ordered Ga₀.₂Al₀.₈As in I4̄, No. 82 / r2SCAN meta-GGA / lowest zone-center optical phonon frequency (negative if imaginary) 108.6 cm⁻¹ / relative permittivity εr (electronic contribution, averaged over directions) 8.751 / zero-frequency electronic refractive index (directional average) 2.958 / Δn (ne − no) -0.002
SrNbSbO₆ in Cm, No. 8, using the BaNbSbO₆ cell parameters / r2SCAN meta-GGA / lowest zone-center optical phonon frequency (negative if imaginary) 96.56 cm⁻¹ / relative permittivity εr (electronic contribution, averaged over directions) 3.560 / zero-frequency electronic refractive index (directional average) 1.887
Mo₂Cr₃Fe in R3̄m, No. 166, 12 GPa / r2SCAN meta-GGA / lowest zone-center optical phonon frequency (negative if imaginary) 142.3 cm⁻¹
Ti₃Ru₃BP₂ in P6̄2m, No. 189 / PET-OMat-S (machine-learned potential) / lowest zone-center optical phonon frequency (negative if imaginary) 140.2 cm⁻¹